[r²SCAN] monoclinic CsAlSe2 (C2/c): mh* (harmonic average over directions) = 1.512 m_0
[r²SCAN] ScSeCl (Pmmn), sheet, 1 layer: mh* (harmonic average over directions) = 0.368 m_0
[GGA-PBEsol] BeCd2O3 (Cmc21): mh* (harmonic average over directions) = 2.177 m_0, G_Hill = 39.86 GPa, E_Hill = 108.8 GPa, Poisson's ratio νH in the Hill approximation = 0.365, longitudinal wave velocity of the polycrystalline aggregate = 5.367 km s⁻¹
[PBEsol+D3(BJ)] AgBC4P2N2 (Cmm2): mh* (harmonic average over directions) = 1.854 m_0